First-principles data

Within r2SCAN+rVV10, Cs2N2F in No. 12 is found to have a B/G of 2.19, a speed of longitudinal sound waves of 2.93 km s⁻¹, a transverse sound velocity of 1.56 km s⁻¹, an average sound speed v_avg of 1.75 km s⁻¹, a Debye temperature θ_D of 178 K and a minimum lattice thermal conductivity κ_min of 0.39 W/(m K).
Ti3CPN in No. 164 was studied in DFT (r2SCAN) (remark: metallic, and in good metals electrons carry most of the heat), where its B/G equals 1.46, its speed of longitudinal sound waves equals 9.35 km s⁻¹, its transverse sound velocity equals 5.60 km s⁻¹, its average sound speed v_avg equals 6.20 km s⁻¹, its Debye temperature θ_D equals 818 K and its minimum lattice thermal conductivity κ_min equals 2.2 W/(m K).
InPO4·H2O in P-1 was studied in DFT (r2SCAN), where its B/G equals 1.50, its speed of longitudinal sound waves equals 5.48 km s⁻¹, its transverse sound velocity equals 3.25 km s⁻¹, its average sound speed v_avg equals 3.60 km s⁻¹, its Debye temperature θ_D equals 492 K and its minimum lattice thermal conductivity κ_min equals 1.4 W/(m K).
Within DFT (r2SCAN), Tb2Ir3Ge5 in No. 72 (remark: metallic, and in good metals electrons carry most of the heat) is found to have a B/G of 2.64, a speed of longitudinal sound waves of 4.47 km s⁻¹, a transverse sound velocity of 2.24 km s⁻¹, an average sound speed v_avg of 2.51 km s⁻¹, a Debye temperature θ_D of 286 K and a minimum lattice thermal conductivity κ_min of 0.73 W/(m K).
Within DFT (r2SCAN), ZrGeF6 in Fm-3m is found to have a B/G of 3.64, a speed of longitudinal sound waves of 5.40 km s⁻¹, a transverse sound velocity of 2.42 km s⁻¹, an average sound speed v_avg of 2.73 km s⁻¹, a Debye temperature θ_D of 304 K and a minimum lattice thermal conductivity κ_min of 0.79 W/(m K).
Within DFT (r2SCAN), La3Cu2In3 in No. 12 (remark: metallic, and in good metals electrons carry most of the heat) is found to have a B/G of 2.60, a speed of longitudinal sound waves of 3.37 km s⁻¹, a transverse sound velocity of 1.70 km s⁻¹, an average sound speed v_avg of 1.91 km s⁻¹, a Debye temperature θ_D of 192 K and a minimum lattice thermal conductivity κ_min of 0.43 W/(m K).
Within DFT (r2SCAN), ScAg2Si2 in No. 139 (remark: metallic, and in good metals electrons carry most of the heat) is found to have a B/G of 2.52, a speed of longitudinal sound waves of 5.27 km s⁻¹, a transverse sound velocity of 2.68 km s⁻¹, an average sound speed v_avg of 3.01 km s⁻¹, a Debye temperature θ_D of 345 K and a minimum lattice thermal conductivity κ_min of 0.88 W/(m K).
Within r2SCAN+rVV10, Li3(TeO3)(OH) in No. 11 is found to have a B/G of 1.56, a speed of longitudinal sound waves of 4.34 km s⁻¹, a transverse sound velocity of 2.55 km s⁻¹, an average sound speed v_avg of 2.82 km s⁻¹, a Debye temperature θ_D of 374 K and a minimum lattice thermal conductivity κ_min of 1.0 W/(m K).
Within DFT (r2SCAN), Rh4Sn3Bi in No. 6 (remark: metallic, and in good metals electrons carry most of the heat) is found to have a B/G of 2.65, a speed of longitudinal sound waves of 4.25 km s⁻¹, a transverse sound velocity of 2.13 km s⁻¹, an average sound speed v_avg of 2.39 km s⁻¹, a Debye temperature θ_D of 266 K and a minimum lattice thermal conductivity κ_min of 0.66 W/(m K).
YAgSe2 in P212121 was studied in DFT (r2SCAN), where its B/G equals 2.35, its speed of longitudinal sound waves equals 3.89 km s⁻¹, its transverse sound velocity equals 2.02 km s⁻¹, its average sound speed v_avg equals 2.26 km s⁻¹, its Debye temperature θ_D equals 231 K and its minimum lattice thermal conductivity κ_min equals 0.52 W/(m K).
Ba2FeV2O9 in No. 11 was studied in r2SCAN+U, where its B/G equals 2.16, its speed of longitudinal sound waves equals 4.44 km s⁻¹, its transverse sound velocity equals 2.37 km s⁻¹, its average sound speed v_avg equals 2.65 km s⁻¹, its Debye temperature θ_D equals 321 K and its minimum lattice thermal conductivity κ_min equals 0.84 W/(m K).
CaCu2Ga in No. 166 was studied in DFT (r2SCAN) (remark: metallic, and in good metals electrons carry most of the heat), where its B/G equals 1.91, its speed of longitudinal sound waves equals 4.57 km s⁻¹, its transverse sound velocity equals 2.54 km s⁻¹, its average sound speed v_avg equals 2.83 km s⁻¹, its Debye temperature θ_D equals 316 K and its minimum lattice thermal conductivity κ_min equals 0.76 W/(m K).
MoFeGe in No. 216 was studied in DFT (r2SCAN), where its B/G equals 2.06, its speed of longitudinal sound waves equals 6.49 km s⁻¹, its transverse sound velocity equals 3.52 km s⁻¹, its average sound speed v_avg equals 3.93 km s⁻¹, its Debye temperature θ_D equals 480 K and its minimum lattice thermal conductivity κ_min equals 1.3 W/(m K).
Within r2SCAN+rVV10, Cs3BP2 in C2/c is found to have a B/G of 2.34, a speed of longitudinal sound waves of 2.76 km s⁻¹, a transverse sound velocity of 1.44 km s⁻¹, an average sound speed v_avg of 1.61 km s⁻¹, a Debye temperature θ_D of 145 K and a minimum lattice thermal conductivity κ_min of 0.29 W/(m K).
Within DFT (r2SCAN), VRhIr4 in Cmmm (remark: metallic, and in good metals electrons carry most of the heat) is found to have a B/G of 1.61, a speed of longitudinal sound waves of 5.81 km s⁻¹, a transverse sound velocity of 3.39 km s⁻¹, an average sound speed v_avg of 3.76 km s⁻¹, a Debye temperature θ_D of 466 K and a minimum lattice thermal conductivity κ_min of 1.2 W/(m K).
Gd2MgIrO6 in P21/c was studied in DFT (r2SCAN), where its B/G equals 2.50, its speed of longitudinal sound waves equals 5.56 km s⁻¹, its transverse sound velocity equals 2.84 km s⁻¹, its average sound speed v_avg equals 3.18 km s⁻¹, its Debye temperature θ_D equals 417 K and its minimum lattice thermal conductivity κ_min equals 1.2 W/(m K).
HoNiGa2 in Cmcm was studied in DFT (r2SCAN) (remark: metallic, and in good metals electrons carry most of the heat), where its B/G equals 1.82, its speed of longitudinal sound waves equals 4.50 km s⁻¹, its transverse sound velocity equals 2.53 km s⁻¹, its average sound speed v_avg equals 2.82 km s⁻¹, its Debye temperature θ_D equals 328 K and its minimum lattice thermal conductivity κ_min equals 0.81 W/(m K).
Within r2SCAN+rVV10, Li2TlPSe4 in No. 121 is found to have a B/G of 2.17, a speed of longitudinal sound waves of 3.16 km s⁻¹, a transverse sound velocity of 1.69 km s⁻¹, an average sound speed v_avg of 1.89 km s⁻¹, a Debye temperature θ_D of 194 K and a minimum lattice thermal conductivity κ_min of 0.43 W/(m K).
CoPO3F·3H2O in No. 2 was studied in r2SCAN+U+rVV10, where its B/G equals 2.90, its speed of longitudinal sound waves equals 5.02 km s⁻¹, its transverse sound velocity equals 2.44 km s⁻¹, its average sound speed v_avg equals 2.74 km s⁻¹, its Debye temperature θ_D equals 396 K and its minimum lattice thermal conductivity κ_min equals 1.3 W/(m K).
Within r2SCAN+rVV10, La2Se2S in No. 36 is found to have a B/G of 2.35, a speed of longitudinal sound waves of 4.14 km s⁻¹, a transverse sound velocity of 2.16 km s⁻¹, an average sound speed v_avg of 2.42 km s⁻¹, a Debye temperature θ_D of 237 K and a minimum lattice thermal conductivity κ_min of 0.51 W/(m K).
Within DFT (r2SCAN), Y3Ag3TiS8 in R-3m is found to have a B/G of 4.19, a speed of longitudinal sound waves of 4.30 km s⁻¹, a transverse sound velocity of 1.83 km s⁻¹, an average sound speed v_avg of 2.07 km s⁻¹, a Debye temperature θ_D of 219 K and a minimum lattice thermal conductivity κ_min of 0.56 W/(m K).
Pd2CuAg6 in No. 12 was studied in DFT (r2SCAN) (remark: metallic, and in good metals electrons carry most of the heat), where its B/G equals 3.55, its speed of longitudinal sound waves equals 4.00 km s⁻¹, its transverse sound velocity equals 1.81 km s⁻¹, its average sound speed v_avg equals 2.04 km s⁻¹, its Debye temperature θ_D equals 241 K and its minimum lattice thermal conductivity κ_min equals 0.67 W/(m K).
YZrAu4 in No. 123 was studied in DFT (r2SCAN) (remark: metallic, and in good metals electrons carry most of the heat), where its B/G equals 2.78, its speed of longitudinal sound waves equals 3.81 km s⁻¹, its transverse sound velocity equals 1.88 km s⁻¹, its average sound speed v_avg equals 2.11 km s⁻¹, its Debye temperature θ_D equals 233 K and its minimum lattice thermal conductivity κ_min equals 0.58 W/(m K).
Cs2TaSBr5 in No. 107 was studied in r2SCAN+rVV10, where its B/G equals 1.86, its speed of longitudinal sound waves equals 2.35 km s⁻¹, its transverse sound velocity equals 1.31 km s⁻¹, its average sound speed v_avg equals 1.46 km s⁻¹, its Debye temperature θ_D equals 135 K and its minimum lattice thermal conductivity κ_min equals 0.27 W/(m K).
C16H24Mn2N2O10 in P-1 was studied in r2SCAN+rVV10, where its B/G equals 2.01, its speed of longitudinal sound waves equals 4.76 km s⁻¹, its transverse sound velocity equals 2.60 km s⁻¹, its average sound speed v_avg equals 2.90 km s⁻¹, its Debye temperature θ_D equals 419 K and its minimum lattice thermal conductivity κ_min equals 1.3 W/(m K).
D03 V3Al was studied in DFT (r2SCAN), where its B/G equals 1.85, its speed of longitudinal sound waves equals 6.97 km s⁻¹, its transverse sound velocity equals 3.91 km s⁻¹, its average sound speed v_avg equals 4.35 km s⁻¹, its Debye temperature θ_D equals 534 K and its minimum lattice thermal conductivity κ_min equals 1.4 W/(m K).
Ti3CuN in Cmcm was studied in DFT (r2SCAN) (remark: metallic, and in good metals electrons carry most of the heat), where its B/G equals 1.85, its speed of longitudinal sound waves equals 7.31 km s⁻¹, its transverse sound velocity equals 4.10 km s⁻¹, its average sound speed v_avg equals 4.56 km s⁻¹, its Debye temperature θ_D equals 577 K and its minimum lattice thermal conductivity κ_min equals 1.6 W/(m K).
Within DFT (r2SCAN), MnAl2 in C2/c (remark: metallic, and in good metals electrons carry most of the heat) is found to have a B/G of 1.33, a speed of longitudinal sound waves of 6.72 km s⁻¹, a transverse sound velocity of 4.11 km s⁻¹, an average sound speed v_avg of 4.54 km s⁻¹, a Debye temperature θ_D of 559 K and a minimum lattice thermal conductivity κ_min of 1.4 W/(m K).
Within DFT (r2SCAN), Ca2CuAl7 in No. 115 (remark: metallic, and in good metals electrons carry most of the heat) is found to have a B/G of 1.60, a speed of longitudinal sound waves of 6.58 km s⁻¹, a transverse sound velocity of 3.84 km s⁻¹, an average sound speed v_avg of 4.26 km s⁻¹, a Debye temperature θ_D of 467 K and a minimum lattice thermal conductivity κ_min of 1.1 W/(m K).
Sr7Ag2Au2 in No. 44 was studied in DFT (r2SCAN) (remark: metallic, and in good metals electrons carry most of the heat), where its B/G equals 2.42, its speed of longitudinal sound waves equals 2.73 km s⁻¹, its transverse sound velocity equals 1.41 km s⁻¹, its average sound speed v_avg equals 1.58 km s⁻¹, its Debye temperature θ_D equals 142 K and its minimum lattice thermal conductivity κ_min equals 0.28 W/(m K).
Within DFT (r2SCAN), Zr3PdZn3 in No. 44 (remark: metallic, and in good metals electrons carry most of the heat) is found to have a B/G of 2.78, a speed of longitudinal sound waves of 4.75 km s⁻¹, a transverse sound velocity of 2.34 km s⁻¹, an average sound speed v_avg of 2.63 km s⁻¹, a Debye temperature θ_D of 298 K and a minimum lattice thermal conductivity κ_min of 0.76 W/(m K).
Y2Cu3GaAl4 in No. 115 was studied in DFT (r2SCAN) (remark: metallic, and in good metals electrons carry most of the heat), where its B/G equals 2.00, its speed of longitudinal sound waves equals 5.58 km s⁻¹, its transverse sound velocity equals 3.06 km s⁻¹, its average sound speed v_avg equals 3.41 km s⁻¹, its Debye temperature θ_D equals 391 K and its minimum lattice thermal conductivity κ_min equals 0.97 W/(m K).